We ran LDA on Ti-doped polar orthorhombic Hf₀.₅Zr₀.₅O₂ (Pca2₁) with Ti on 6.25% of cation sites (Hf₁₅Zr₁₅Ti₂O₆₄ SQS (one configuration), (001) film strained biaxially by +1%, collective polarization reversal, anions crossing the cation planes, Pbcm-mediated) (remark: not checked against measurements) and found that its ferroelectric switching barrier is 136.2 meV per formula unit, its energy offset of the reversed-polarization state from the starting state, without dopant migration is 0.2 meV per formula unit and its half of the polarisation reversal 2P_s along the c-axis is 68.3 μC/cm².

We ran PBEsol on polar orthorhombic (Pca21) ZrO2 with Gd on 6.25% of the cation sites and compensating vacancies on 1.56% of the O sites ((001) film at 0% biaxial strain, one quasi-random Zr30Gd2O63 cell, uniform polarization reversal with the polar and spacer layers swapping roles) (remark: not checked against measurements) and found that its ferroelectric switching barrier is 23.1 meV per formula unit, its energy offset of the reversed-polarization state from the starting state, without dopant migration is 7.0 meV per formula unit and its half of the polarisation reversal 2P_s along the c-axis is 47.7 μC/cm².

We ran r²SCAN+rVV10 on wurtzite AlN with La on 8.33% of the cation sites ((0001) film at -2% biaxial strain, one quasi-random Al44La4N48 cell, uniform polarization reversal through the layered hexagonal structure) (remark: not checked against measurements) and found that its ferroelectric switching barrier is 549.4 meV per formula unit, its energy offset of the reversed-polarization state from the starting state, without dopant migration is 0.6 meV per formula unit and its half of the polarisation reversal 2P_s along the c-axis is 136.9 μC/cm².

We ran r²SCAN+rVV10 on polar orthorhombic (Pca21) Hf0.5Zr0.5O2 with Y on 6.25% of the cation sites, Ti on 3.12% of the cation sites and compensating vacancies on 1.56% of the O sites (stress-free, one quasi-random Zr15Hf14Y2TiO63 cell, uniform polarization reversal through the tetragonal structure) (remark: not checked against measurements) and found that its ferroelectric switching barrier is 33.7 meV per formula unit, its energy offset of the reversed-polarization state from the starting state, without dopant migration is 2.6 meV per formula unit and its half of the polarisation reversal 2P_s along the c-axis is 48.4 μC/cm².

We ran LDA on Sn-doped polar orthorhombic ZrO₂ (Pca2₁) with Sn on 25% of cation sites (no applied stress, one quasirandom Zr₂₄Sn₈O₆₄ supercell, single-domain homogeneous reversal by way of the T phase (P4_2/nmc)) (remark: not checked against measurements) and found that its ferroelectric switching barrier is 29.3 meV per formula unit, its energy offset of the reversed-polarization state from the starting state, without dopant migration is -0.4 meV per formula unit and its half of the polarisation reversal 2P_s along the c-axis is 48.4 μC/cm².

We ran HSE06 on r²SCAN+rVV10 geometries on Mg-Ti co-doped wurtzite AlN with 25% Mg and 25% Ti on the cation sites (cell relaxed to zero stress, single Al₂₄Mg₁₂Ti₁₂N₄₈ SQS, lowest-energy polarization inversion path found with no imposed uniformity, 48 f.u.) (remark: not checked against measurements; its saddle is one of uniform reversal) and found that its ferroelectric switching barrier is 42.0 meV per formula unit.

When Lu-substituted wurtzite GaN (8.33% cation-site substitution) ((0001) layer under equibiaxial strain of +1%, one Ga₄₄Lu₄N₄₈ special quasi-random cell, domain-wall-free polarity inversion through the h-BN-like layered structure) is calculated with LDA (remark: not checked against measurements), the ferroelectric switching barrier is 462.7 meV per formula unit, the energy offset of the reversed-polarization state from the starting state, without dopant migration is 0.0 meV per formula unit and the half of the polarisation reversal 2P_s along the c-axis is 126.9 μC/cm².

We ran r2SCAN on wurtzite Al0.75Sc0.25N with Ca on 6.25% of the cation sites and compensating vacancies on 2.08% of the N sites (stress-free, one quasi-random Al33Sc12Ca3N47 cell, lowest unconstrained path found for polarization reversal in 48 formula units) (remark: not checked against measurements) and found that its ferroelectric switching barrier is 62.4 meV per formula unit.